| Compound | System | Method | Remark | E_B(Hf 4f7/2) (E_vac = 0, calibrated to one experimental line) [eV] |
|---|---|---|---|---|
| chlorinated monoclinic HfO2(-111), with 2.3 terminal Cl and 6.9 bridging Cl per nm² | surface Hf atom (bonded to 4 O and 3 Cl; 2.1 Å below the surface's top heavy atom; one of 3 alike) | PBEsol ΔSCF on r2SCAN+rVV10 geometries | its lab check passed, but had no case like this; its calibration, in a metal, may not carry over; less sure for a transition metal in a compound | 22.78 |